Calculated properties

compound; space group; system; theory; remark; result
Sn3GeSi6; Cm, No. 8; Bi-on-Si substitution (site 3 of 6), 1 out of 18; r²SCAN+D3(BJ); -; substitutional energy 0.58 eV
Sc4As3Se; Cmmm; neutral As vacancy (site 1 of 2), 32-atom cell; hybrid DFT (HSE06); -; density of states within about 0.4 eV of the Fermi energy 0.264 states/eV per atom
Rh3Cu; P-6m2, No. 187; -; DFT (r2SCAN); -; density of states within about 0.4 eV of the Fermi energy 1.424 states/eV per atom
GdCo2B2; -; (101) thin film, thickness of about 10 Å, with substitution of the outermost Co by Pt; HSEsol; -; work function 5.25 eV
Al6BP7; R3m; neutral Al vacancy (site 6 of 6), 56-atom cell, from the pure elements; DFT (LDA); doubtful: it includes the strain energy of another functional's geometry; ΔEf 4.64 eV
CdHgZn3Te5; Cm, No. 8; (010) facet, 6.6 Å thin film; hybrid DFT (HSE06); -; ionisation energy 5.66 eV
NbRu3Ge2; P4/mmm, No. 123; (110) facet, 6.3 Å thin film; DFT-PBEsol; -; density of states within about 0.2 eV of the Fermi energy 0.492 states/eV per atom
TiPdGe; P31m; Ru substituting for Pd, 1 in 9; rev-vdW-DF2; doubtful: it includes the strain energy of another functional's geometry; substitutional energy 0.33 eV
AlB2-type YB2; P6/mmm, No. 191; Ta-on-Y substitution, 1 out of 8; DFT-PBEsol; -; "589 nm reflectivity 36.77 %; RI at 589 nm 2.958; k at 589 nm 1.746; RI at 193 nm 2.377; k at 193 nm 1.686"
SrN6; Fddd, No. 70; (010) facet, 14.4 Å thin film; DFT (LDA); -; theoretical minimum direct band gap 3.531 eV
MgCd3Zn2Te4S2; Cm, No. 8; -; PET-OMat-S (machine-learned potential); -; atomic volume 30.0 A^3/atom
Co2Ge3O8; C2/m, No. 12; -; r²SCAN+rVV10; doubtful: it includes the strain energy of another functional's geometry; heat of formation -1.63 eV atom⁻¹
RuW3Ni2Cu2Al8; Fmmm; -; DFT (r2SCAN); -; theoretical band-gap energy 0.00 eV
MgVO3; Cmcm; -; PBE0; -; "theoretical largest eigenvalue gap in the neighborhood of the Fermi level 4.810 eV; theoretical HOMO-LUMO gap 4.810 eV; largest on-site spin moment 0.782 Bohr magnetons"
SrLa5Au6; C2/m, No. 12; Pt-on-Au substitution (next to 6 Au, 6 La and 2 Sr), 1 out of 18; r²SCAN+rVV10; -; substitutional energy -0.54 eV
SrBi2S6; P-31m, No. 162; -; hybrid DFT (HSE06); -; atomic volume 28.0 A^3/atom